Simulation summary

1. Nb interstitial within a freestanding 2H-MoS₂ monolayer: r²SCAN+rVV10 (remark: the same atoms are lower as another defect; not checked against measurements) binding energy of the free neutral atom to the sheet (positive if bound) 2.61 eV
2. an adatom of In on free-standing monolayer 1T-HfSe2: r²SCAN+rVV10 (remark: depends on the cell's size; not checked against measurements) binding energy of the free neutral atom to the sheet (positive if bound) 2.21 eV